First-principles data

Formula, Method, Remark, "ΔG_ads (harmonic approximation, 200 °C, 10 Pa) [eV]", "ΔG_ads (harmonic approximation, 300 °C, 10 Pa) [eV]", "ΔG_ads (harmonic approximation, 400 °C, 10 Pa) [eV]"
Al(CH3CH(CH2)CH3)F2 adsorbed on Al-terminated NiAl(100), rev-vdW-DF2, this method missed its lab check on binding energies, -1.24, -0.96, -0.68
CH3NC(CH3)NCH2 adsorbed on Al-terminated Ni2Al3(10-11), optB88-vdW//rev-vdW-DF2, the same calculation in rev-vdW-DF2 missed its lab check on binding energies, -2.62, -2.31, -2.01
CH3C(CH2)CH3 on the Al/Ru-terminated (110) surface of RuAl, optB88-vdW//rev-vdW-DF2, the same calculation in rev-vdW-DF2 missed its lab check on binding energies, 0.09, 0.37, 0.63
(CH3)2NNH2 adsorbed on the Pt(111) surface, optB88-vdW//rev-vdW-DF2, the same calculation in rev-vdW-DF2 missed its lab check on binding energies, -0.44, -0.18, 0.08
CHCCHCCF2 adsorbate on Al/Cu-terminated θ-phase CuAl2(101), RPBE//rev-vdW-DF2, the same calculation in rev-vdW-DF2 missed its lab check on binding energies, -0.24, 0.09, 0.42
CH3C(CH2)NCH2 adsorbate on a Ni/Si-terminated NiSi(010) slab (bulk axes b < a < c), rev-vdW-DF2, this method missed its lab check on binding energies, -1.96, -1.66, -1.36